First-principles data

Compound & Symmetry & Theory & Result \\
\hline
tetragonal PtPb3Bi & P42/mnm & r2SCAN+rVV10 & partial DOS of Pt 5d states at EF per eV and Pt atom 0.22; partial DOS of Pb 6s states at EF per eV and Pb atom 0.054; partial DOS of Pb 6p states at EF per eV and Pb atom 0.35; partial DOS of Bi 6s states at EF per eV and Bi atom 0.051; partial DOS of Bi 6p states at EF per eV and Bi atom 0.33 \\
orthorhombic TiCrGe & Pnma & DFT (r2SCAN) & partial DOS of Ti 3d states at EF per eV and Ti atom 0.84; partial DOS of Cr 3d states at EF per eV and Cr atom 0.53; partial DOS of Ge 4s states at EF per eV and Ge atom 0.012; partial DOS of Ge 4p states at EF per eV and Ge atom 0.11 \\
tetragonal Ga8Al & I4/mmm & DFT (r2SCAN) & partial DOS of Ga 4s states at EF per eV and Ga atom 0.097; partial DOS of Ga 4p states at EF per eV and Ga atom 0.25; partial DOS of Al 3p states at EF per eV and Al atom 0.23 \\
CeCuSn & P63/mmc & DFT (r2SCAN) & partial DOS of Ce 5d states at EF per eV and Ce atom 0.24; partial DOS of Ce 4f states at EF per eV and Ce atom 0.071; partial DOS of Cu 3d states at EF per eV and Cu atom 0.037; partial DOS of Sn 5s states at EF per eV and Sn atom 0.002; partial DOS of Sn 5p states at EF per eV and Sn atom 0.076 \\